Calculated properties

wet-etch step in which HCl in water breaks the Ge-O bond of the SiGe cluster model Ge(SiH₃)₃-OH, 1 M pre-complexed etchant, +3 explicit H2O, associative route / ωB97M-V/SMD//B3LYP-D4 (remark: this method missed its lab check) / electronic energy change on forming the reactant complex from the isolated reactants: -44.9 kJ/mol / ΔE‡_el (separated reactants → TS1, Ge-Cl bond formation): -42.1 kJ/mol / Eel(adduct intermediate) − Eel(separated reactants): -71.9 kJ/mol / product complex (PC) electronic energy relative to infinitely separated reactants: -75.6 kJ/mol
N replacing one Si atom near the interface of the HfO₂/Si(001) stack after H addition, depth 1.8 Å in the Si, upper (001) face against HfO₂, interface 1 / r2SCAN (remark: one site in one model; includes a wider rearrangement of the stack; the passivant doesn't stay bonded at the defect; not checked against measurements) / energy gain on capture of a free H atom (positive if bound) without change of the charge state +1: 1.57 eV / energy gain on capture of a free H atom (positive if bound) without change of the charge state -1: 1.80 eV
4H-SiC [P63mc], As on Si's site next to a vacancy of Si, on the hexagonal site of Si and the quasi-cubic site of Si, net spin 2 μB at charge +1 and 3 μB at charge 0, in a metastable form at charge +1 / DD-r2SCAN (remark: the same atoms are lower as another defect; may be a broken-symmetry spin state; the spin is unsure; such values missed their lab check) / vertical emission energy for radiative electron capture at charge state +1: 2.29 eV / vertical absorption energy for exciting an electron from the defect at charge 0 to the conduction band: 2.86 eV / photon energy of vertical emission on hole capture at charge 0, if radiative: 0.64 eV / Franck-Condon photoionization energy for hole release from charge +1: 1.21 eV
Si(100)-(2×1), with one NH2 and one H on each dimer, and every NH2 on the same side of the row, C atom (bonded to 3 H and N; one of 8 alike) of intact adsorbed Zr(NMe2)4, coverage 0.85 per nm² / PBEsol ΔSCF on r2SCAN+rVV10 geometries (remark: not checked against measurements) / C 1s BE shift relative to the average over 8 C atoms with 3 H and one N neighbor in free Zr(NMe2)4 molecules: -1.18 eV
reactant complex (RC) for the ligand-exchange reaction ScH₂Br + BH₃ → ScH₃ + BH₂Br in the gas phase, singlet state / PBE0-D3(BJ)//ωB97X-D3(BJ) (remark: not checked against measurements) / enthalpy change from the free reactants at 298 K: -263.4 kJ/mol
bixbyite Y₂O₃(111) fluorinated to 3.1 bridge-bonded F atoms nm⁻², surface O atom (bonded to H and 3 Y; 0.5 Å below the adsorbate-free surface's top heavy atom) beside reacted EtSH (split into C2H5S (on Y) and H (on O)), coverage 0.52 × 10¹⁴ cm⁻² / r2SCAN ΔSCF on r2SCAN+rVV10 geometries (remark: its lab check passed, but had no case like this; other products may be lower) / binding energy Eb of the oxygen 1s level with respect to the vacuum level of the surface without adsorbates (calibrated to one measured line): 536.77 eV / XPS chemical shift of O 1s from the substrate component: 2.79 eV / O 1s initial-state shift vs. the substrate line: 1.57 eV / final-state relaxation term in BE(O 1s) − BE(substrate O 1s): 1.22 eV
GaN(101̄0) fully covered with Ga-NH₂ and N-H groups (one NH₂ per top Ga, one H per top N), Cl atom (bonded to Mo; Cl-Mo 2.32 Å) of intact adsorbed MoO2Cl2, coverage 1.01 × 10¹⁴ cm⁻² / PBEsol ΔSCF on r2SCAN+rVV10 geometries (remark: not checked against measurements) / Cl 2p3/2 BE shift (reference: Cl attached to Mo in MoO₂Cl₂ vapor): -3.92 eV
amorphous In-Ga-Zn oxide (In:Ga:Zn = 2:1:3), O atom (bonded to 2 In and 1 Zn; 3.60 Å from the defect) at interstitial H (charge +1; as a hydroxyl; nearest metals In at 2.5 Å, In at 2.7 Å, In at 2.8 Å, Zn at 2.9 Å and Zn at 3.1 Å) / r2SCAN (remark: not checked against measurements; a learned potential made the glass; without the cell's charged background, about 0.2 eV higher per unit of positive charge; with the core hole its sign may differ) / O 1s XPS binding energy shift (initial-state approximation) referenced to the mean of all O sites in the defect-free film: -0.44 eV / initial-state ΔBE(O 1s) vs. the same atom without the defect: 0.10 eV
the reaction SiH4* → SiH3* + H* on Si-terminated IrSi(011) (axes b < a < c) precovered with 4.4 PF3 per nm², 1.57 nm² cell / rev-vdW-DF2 (remark: this method missed its lab check on clean surfaces' barriers; an adsorbed state may be short-lived; the saddle is mainly another motion than the bond's breaking) / transition-state energy relative to the separately adsorbed products: 0.81 eV
HfSiO₄ [I4₁/amd, no. 141], Mn-for-Hf substitution, charge +2, spin 5/2, about Cs symmetry, nucleus: Hf with 8 O at 2.07 to 2.34 Å, 3.37 Å from the atom with the most spin / HSE06 / Voronoi spin population of the atom: 0.001 electrons
gas-phase dissociative ionization e⁻ + Cu(acac)(thf) → Cu(thf) + acac⁺ (rearranged) + 2 e⁻, acac: acetylacetonato, thf: tetrahydrofuran / B2GP-PLYP-D3(BJ)//ωB97X-D3(BJ) (remark: not checked against measurements) / thermochemical threshold at 0 K: 12.48 eV
N vacancy with added H near the interface of SiO₂ on the polar faces of GaN, at a depth of 1.3 Å in GaN, measured from interface 1 between its Ga face (0001) and SiO₂ / HSE06 (remark: one site in one model; the defect moves or rebonds away from this site; includes a wider rearrangement of the stack; the passivant doesn't stay bonded at the defect; not checked against measurements) / energy gain on capture of a free H atom (positive if bound) without change of the charge state -1: 1.99 eV
reaction Rh(cod)(Cp)* → Rh(cod)* + (Cp)* on Rh(111) precovered with 7.6 CO per nm², 1.57 nm² cell, cod: 1,5-cyclooctadiene / rev-vdW-DF2 (remark: this method missed its lab check on clean surfaces' barriers; the path may rise further; any barrier to entering the layer is left out; only an estimate, as no saddle converged) / saddle-point energy with respect to the gaseous reactant: -2.05 eV
interstitial N at the coincidence interface of B20 CoSi(001) with two sheets of graphene, one solute per 0.77 nm² of interface, 4:15 surface-cell match, rotation angle 15°, graphene under 0.8% and -3% in-plane strain / RPBE+D4 (remark: the same calculation in r2SCAN missed its lab check; an idealized interface, with no sites tried inside the graphene; the interface was relaxed in a higher electronic state; the host has moments that may be an artifact) / Rice–Wang ΔW_sep per solute atom (solute on the graphene fracture surface, < 0 if embrittling): 4.38 eV
amorphous gallium zinc oxide with an atomic Ga:Zn ratio of 1:5, Zn atom (bonded to 4 O; 3.40 Å from the defect) at interstitial H (charge -1; as a hydroxyl; nearest metals Zn at 2.5 Å, Zn at 2.5 Å, Zn at 3.3 Å, Zn at 3.4 Å and Zn at 3.6 Å) / HSE06 on r2SCAN geometries (remark: such values missed their lab check; a learned potential made the glass; it may ionize in a larger cell; metals trap two of the electrons, and in HSE06 such forms are almost never as stable as charge +1) / zinc-67 quadrupolar coupling C_Q: 27.1 MHz
amorphous indium zinc oxide with an atomic In:Zn ratio of 1:1, In atom (neighbours O at 2.13, 2.14, 2.19, 2.23 and 2.29 Å; H at 1.95 Å; nearest metal Zn at 3.12 Å; 1.94 Å from the defect) at an O vacancy holding two H (charge 0; as two H on metals; the missing O was bonded to 3 In; nearest metals In at 1.9 Å, In at 2.3 Å, In at 2.4 Å, Zn at 3.2 Å and Zn at 3.3 Å) / r2SCAN (remark: such values missed their lab check, which had only other elements; a learned potential made the glass; includes a lasting rearrangement of the glass) / ¹¹⁵In NQCC (C_Q): 167 MHz / EFG tensor asymmetry: 0.17
unsupported (100) nanosheet comprising 6 cationic layers of orthorhombic Pca21-HfO₂, polar axis c, 1×2 cell, bare, 2 Sc for Hf and 1 O vacancy per 51 Å² cell, dopants in the middle layers / PBEsol on r2SCAN+rVV10 geometries (remark: not checked against measurements; the doped film is only metastable; includes a rearrangement of a face) / E_sol, Sc from bixbyite Sc₂O₃, monoclinic HfO₂ given off: 0.556 eV per Sc / absolute change in vacuum-level offset upon doping: 0.24 eV
bare w-ZnO(101̄0), ordered monolayer of the thiol C11H25NS (R-SH → RS* + H*, R = 11-aminoundecyl, H* on a surface anion), surface density 2.98 molecules per nm², 1 in each cell / optB88-vdW on rev-vdW-DF2 geometries (remark: this kind of calculation missed its lab check; such changes were mostly too negative) / work function shift relative to the uncoated surface, from the vacuum potential step in the absence of band bending: -0.90 eV
the sublimation Y2(OtBu)2(C5H5)4(s) → Y2(OtBu)2(C5H5)4(g), molecular crystal, space group P21/c, 2 formula units per primitive cell, hypothetical packing copied from the Er analogue / r2SCAN-D4//rev-vdW-DF2 (remark: the same calculation in rev-vdW-DF2 missed its lab check on differences between like compounds) / static sublimation energy without vibrational contributions: 148.6 kJ/mol / solid-to-gas enthalpy change at 298 K: 144.6 kJ/mol / DFT-D4 dispersion term in the electronic sublimation energy: 98.4 kJ/mol
GaP [F-43m], recoiling P atom, bonded to 4 Ga, 144-atom cell at 0 K, kicked along [1 0.08 0.09], 55° from pointing at a bonded neighbour, on a line that passes 1.4 Å from the Ga atom 4.3 Å ahead, one trajectory after a recoil of 15.7 eV / r2SCAN molecular dynamics / displacement of the primary knock-on atom from its lattice site at 3.43 fs: 0.34 Å / displacement of the primary knock-on atom from its lattice site at 5.78 fs: 0.56 Å / displacement of the primary knock-on atom from its lattice site at 8.23 fs: 0.78 Å / displacement of the primary knock-on atom from its lattice site at 12.21 fs: 1.11 Å / displacement of the primary knock-on atom from its lattice site at 18.13 fs: 1.56 Å / displacement of the primary knock-on atom from its lattice site at 26.27 fs: 2.11 Å
SiF₃-H Si-H oxidation by H₂O₂ with HF, aqueous, stepwise oxidation mechanism, with 3 additional explicit waters, etchant as a preformed complex at 1 M / DLPNO-CCSD(T)/CBS//B3LYP-D4 plus ωB97M-V/SMD solvation (remark: this method missed its lab check; the change with temperature is unreliable) / log10(k_Eyring/s⁻¹) per bond at 80 °C with 1 mol/L pre-associated etchant: -0.5
Co [Fm3̄m, no. 225], self-supporting film (orientation (111), thickness 4 nm), 20 atomic layers thick, [12̄1] transport direction, T = 300 K / PBEsol (remark: not checked against measurements; a lower magnetic state may have been missed) / Sharvin conductance per unit width: 65.6 G₀/nm / area-specific ballistic conductance G_bal/A: 1.27 ×10¹⁵ S/m² / bulk-normalized ballistic conductance per area: 0.759 / ratio of electrical conductivity to that of the bulk for a common constant relaxation time: 0.778 / majority-spin fraction of the ballistic conductance: 38 %
amorphous InGaZnO₄ surface with 6.9 OH groups per nm², band of the Ga-O stretch of O bonded to two Ga and two Zn (one mode per cell) at the reacting site before the step O-H* + O-ZnEt* → (O)2Zn* + C2H6 (earlier: ZnEt2 binds at O-H and loses Et as C2H6), 1.2 nm² surface cell / r2SCAN+rVV10 (remark: not checked against measurements; one small patch, and a learned potential made the glass; less sure, as it couples to atoms that were held) / IR band intensity per simulation cell (electric field along the surface normal): 17 km/mol
gaseous SiF2ClBr, name: bromochlorodifluorosilane / binary-encounter-Bethe (BEB) theory on G0W0 levels//ωB97X-D3(BJ) (remark: not checked against measurements) / electron energy at the ionization cross section maximum: 81 eV
the aqueous cleavage of the B-O bond of BF2-OSi(OH)3 (a cluster model of borosilicate glass) by H3PO4 with H3O⁺, 3 further explicit waters, etchant at 1 mol/L, its parts already together, associative path / r2SCAN-D4/SMD//B3LYP-D4 (remark: this method missed its lab check) / ΔG of the product complex vs. separated reactants (25 °C): -11.1 kJ/mol
amorphous indium zinc oxide with an atomic In:Zn ratio of 1:2, Zn atom (neighbours O at 1.94, 1.96 and 2.01 Å; H at 1.66 Å; nearest metal Zn at 2.58 Å; 1.66 Å from the defect) at interstitial H (charge -1; as H on metal; nearest metals Zn at 1.7 Å, Zn at 1.7 Å, Zn at 2.6 Å, Zn at 2.7 Å and Zn at 2.9 Å) / r2SCAN (remark: such values missed their lab check; a learned potential made the glass; usually not the lowest form at this charge; includes a lasting rearrangement of the glass) / zinc-67 quadrupolar coupling C_Q: 18.7 MHz / EFG tensor asymmetry: 0.64
gas-phase abstraction Ru(acac)3 + CH3 → Ru(CH3C(O)CHC(CH2)O)(acac)2 + CH4, acac: acetylacetonate / ωB97X-D3(BJ) / q_Ru (Hirshfeld, product 1): 0.57 e / newly formed C–H bond distance in product 2: 1.10 Å / MBO(C–H) for the new bond in the second product: 1.00 / q_Hirshfeld(C) in product 2: -0.17 e
amorphous In-Ga-Zn oxide (In:Ga:Zn = 1:1:4), O atom (bonded to 1 In and 3 Zn; 3.42 Å from the defect) at interstitial H (charge -1; as a hydroxyl; nearest metals Zn at 2.5 Å, Zn at 2.5 Å, Zn at 2.5 Å, Zn at 2.8 Å and Ga at 3.2 Å) / HSE06 on r2SCAN geometries (remark: such values missed their lab check; a learned potential made the glass; it may ionize in a larger cell; metals trap two of the electrons, and in HSE06 such forms are almost never as stable as charge +1) / oxygen-17 quadrupolar coupling C_Q: -2.02 MHz
transition state of the gas-phase protolysis Si(CH3)3(N(CH3)2) + PH3 → CH3N(CH3)Si(CH3)2PH2 + CH4, singlet reaction channel / ωB97X-D3(BJ) / imaginary frequency magnitude: 997 1/cm / r_Si–H (extra reactant–reactant bond): 1.76 Å / Mayer bond order (MBO) of the additional Si–H bond linking the reactants: 0.22 / Hirshfeld charge of the first reactant fragment: 0.23 e
Ir(111) surface with a 1/4 ML (2×2) oxygen overlayer in fcc hollow sites, C atom (bonded to 3 H and N; one of 2 alike) of intact adsorbed SiH3(NMe2), coverage 0.98 × 10¹⁴ cm⁻² / r2SCAN on r2SCAN+rVV10 geometries (remark: at best metastable, as a reacted form is lower) / Bader charge on C in the ground state: 0.24 e / final-state Bader charge of C, including the core-hole charge: -0.83 e / adsorbate's uptake of Bader electrons in response to core ionisation (overstates the charge transfer): 0.35
S substitution for Al at the Al-terminated θ-CuAl₂(001) ∥ Ta-terminated WC-type TaN(0001) CSL interface, interfacial solute density of one atom per 1.08 nm², 3:15 surface cells in coincidence at 15°, TaN side strained by 0.1% and -3.7% / PBEsol (remark: not checked against measurements; an idealized interface, with no sites tried inside the TaN) / energy of the solute at its most stable segregation site minus that on a substitutional site in bulk CuAl₂: -1.01 eV
reaction Ni(CH2CHCH2)(Cp)* → Ni(cyclo[CCHCHCHCH])(CH2CHCH2)* + H* on Al-terminated NiAl(100) / optB88-vdW//rev-vdW-DF2 (remark: the same calculation in rev-vdW-DF2 missed its lab check) / forward barrier Ea,fwd, referenced to the adsorbed reactant: 1.18 eV / saddle-point energy with respect to the gaseous reactant: -2.61 eV